Computed values

LaMnSi2 (space group Cmcm, no. 63) by r2SCAN meta-GGA → density 5.29 g/cm3, ΔE vs. competing phases -2 meV atom⁻¹, cohesion energy 4.78 eV per atom, DOS(EF) 0.38 per eV per atom
LuInSe2 (space group R-3m, no. 166) by r2SCAN+rVV10 → density 6.91 g/cm3, ΔE vs. competing phases 38 meV atom⁻¹, cohesion energy 4.59 eV per atom
BaAg2Ge2 (space group I4/mmm, no. 139) by r2SCAN meta-GGA → density 7.20 g/cm3, ΔE vs. competing phases 17 meV atom⁻¹, cohesion energy 3.47 eV per atom, DOS(EF) 0.35 per eV per atom